DFT results

Within AM05, ZrTi3Ge4Si4 (C222) (remark: doubtful: it includes the strain energy of another functional's geometry) is found to have a mixing enthalpy with respect to F222 TiGeSi and F222 ZrGeSi of 15.30 meV atom⁻¹.

Within PET-OMat-S (machine-learned potential), ordered Zr0.5Ti0.5GeSi (F222) is found to have a mixing enthalpy with respect to F222 TiGeSi and F222 ZrGeSi of 30.80 meV atom⁻¹.